Calculations on the dissociation of adsorbed N2H4 to adsorbed NH2NH and H on Ru(10-15) with 1.8 preadsorbed acetylacetonate ligands per nm² (1.69 nm² cell, acac: acetylacetonate) with RPBE//rev-vdW-DF2 (remark: not checked against measurements) yield an energy of reaction with all species adsorbed separately of -0.01 eV.
Calculations on the dissociation step Mo(HBr)(NH2)Br(ad) → Mo(NH2)Br(ad) + HBr(ad) on β-Mo2N(001) with mixed Mo/N termination with optB88-vdW//rev-vdW-DF2 (remark: this method puts whole depositions too far uphill; the program warned about an electronic state) yield an energy of reaction with all species adsorbed separately of -0.06 eV.
Calculations on AlH3(N(CH3)3)* → AlH2(N(CH3)3)* + H* on Al/Ru-terminated RuAl(110) with optB88-vdW//rev-vdW-DF2 (remark: this method puts whole depositions too far uphill) yield an energy of reaction with all species adsorbed separately of -0.22 eV.
Calculations on dissociation of adsorbed Si2Cl6 into 2 adsorbed SiCl3 on the Co/Si-terminated CoSi2(110) surface with r²SCAN+rVV10//rev-vdW-DF2 (remark: not checked against measurements) yield an energy of reaction with all species adsorbed separately of -1.75 eV.
Calculations on the reaction Si-O + H2S → Si-SH + H-O of one molecule with one Si-O bond in Si2N2O in the amorphous state (lowest value found among bonds of this type) with PBE0-D3(BJ) on r²SCAN+rVV10 geometries (remark: the same calculation in r2SCAN+rVV10 missed its lab check on reaction energies; a learned potential made the glass; the attacked bond doesn't fully break) yield a ΔEr with respect to the isolated gas molecule and the empty glass host (exothermic if < 0) of -0.24 eV.
With optB88-vdW//rev-vdW-DF2, we obtain for dissociation of adsorbed Si(CH3)3 into adsorbed Si(CH3)2 and CH3 on Al/Cu-terminated η2-CuAl(001) (axis setting b < c < a) (remark: not checked against measurements) an energy of reaction with all species adsorbed separately of -0.14 eV.
Calculations on the reaction SiH2CH3* → SiH2* + CH3* (decomposition of an adsorbed fragment; the group's CH3 moves to a surface Si atom that is two bonds from its site, and its Si atom bonds to a surface Si atom that is bonded to its site) at two neighbouring rebonded atoms at a step's foot (Si-SiH2CH3 and Si-H) on otherwise clean Si(001)-(2×1) with rebonded SB step edges (periodic surface cell, 4.73 nm²) with HSE06-D3(BJ)//r²SCAN+rVV10 (remark: not checked against measurements; a bare dimer is flat rather than buckled in some state; its electronic state is in doubt; the steps were kept buckled, though a level form with spins is lower in some methods) yield a reaction energy ΔE of -0.79 eV and a reaction energy into the product at the optimal site identified of -0.91 eV.
Calculations on BH3* + Cl* → BH2* + HCl* on Rh(211) (5.6 Cl/nm² precoverage) (cell cross-section 1.07 nm^2) with optB88-vdW//rev-vdW-DF2 (remark: not checked against measurements) yield an energy of reaction with all species adsorbed separately of 0.11 eV.
With RPBE//rev-vdW-DF2, we obtain for the reaction Pt(CH3)3(Cp)* + O* → Pt(CH3)3* + cyclo[CH(O)CHCHCHCH]* on Pt(111) (remark: this method puts whole depositions too far uphill) an energy of reaction with all species adsorbed separately of -1.72 eV.
With r²SCAN+rVV10//rev-vdW-DF2, we obtain for dissociation of adsorbed AlH(CH3) into Al(CH3)* and H* on Al-terminated Ni2Al3(10-11) (remark: this method puts whole depositions too far uphill) an energy of reaction with all species adsorbed separately of -0.17 eV.
With optB88-vdW//rev-vdW-DF2, we obtain for surface reaction Si3H8* → SiH3SiH2* + SiH3* over Si-terminated tetragonal MoSi2(112) pre-covered by 8.1 Cl atoms per square nanometre (cell cross-section 1.24 nm^2) (remark: not checked against measurements; the surface itself rearranges; the layer rearranges into a higher form than its reference, and a lower one may exist; the layer has a lower arrangement that the search missed; may include a further rebuilding of the surface) an energy of reaction with all species adsorbed separately of 1.02 eV.
With r²SCAN+rVV10//rev-vdW-DF2, we obtain for CH2CCH(a) → CHCCH(a) + H(a) on TiN(100)-N/Ti (remark: not checked against measurements) an energy of reaction with all species adsorbed separately of 1.17 eV.
Calculations on Zr(CH3C(CH2)CH3)Cl3* -> ZrCl3* + CH3C(CH2)CH3* on D023-ZrAl3(110), Al terminated with rev-vdW-DF2 (remark: this method puts whole depositions too far uphill) yield an energy of reaction with all species adsorbed separately of 0.47 eV.
Calculations on the ligand dissociation step Ir(hfac)(CO)2(a) → Ir(CO)2(a) + hfac(a) at the (100) face of Ir (hfac: hexafluoroacetylacetonate) with optB88-vdW//rev-vdW-DF2 (remark: this method puts whole depositions too far uphill) yield an energy of reaction with all species adsorbed separately of -0.66 eV.
With optB88-vdW//rev-vdW-DF2, we obtain for the decomposition of surface-bound H2O to surface-bound OH and H on Mo(321) with 6.3 coadsorbed I atoms per nm² (cell cross-section 1.11 nm^2) (remark: not checked against measurements) an energy of reaction with all species adsorbed separately of -1.15 eV.
Calculations on the etch step SF4(g) → 2 F (each on 1 In) + SF2 (on 1 As) (SF4 breaking its S-F bond) on clean InAs(110) surface (1.57 nm^2 surface supercell) with rev-vdW-DF2//r²SCAN+rVV10 (remark: not checked against measurements) yield a product energy with respect to the separated reactants of -1.44 eV.